{"formula": "wurtzite AlN", "sg": "P63mc", "case": "Li on Al's site next to O on N's site, charge 0, spin 1/2, about Cs symmetry, nucleus: N with 3 Al at 1.89 Å and 1 Li at 2.35 Å, with the most spin", "xc": "DD-PBE0 on HSE06 geometries", "isotropic hyperfine parameter A_iso of ¹⁴N [MHz]": 20.5, "axial part b of the ¹⁴N hyperfine interaction (A∥ = a_iso + 2b) [MHz]": 34.3, "¹⁴N nuclear quadrupole coupling constant [MHz]": 5.43, "N↑ − N↓ in the atom's Voronoi cell [electrons]": 0.734}